DFT results

B2GP-PLYP-D3(BJ)//ωB97X-D3(BJ) gives dissociative electron capture by gaseous ZrCl4(AsH3) to give ZrCl3(AsH3) + Cl⁻ (remark: not checked against measurements) a minimum energy thermochemically required for the reaction at 0 K of 1.30 eV.
ωB97M-V//ωB97X-D3(BJ) predicts that the ionizing collision of an electron with a free SeO2Br molecule producing SeOBr + O⁺ + 2e (remark: not checked against measurements) has a minimum energy thermochemically required for the reaction at 0 K of 16.13 eV.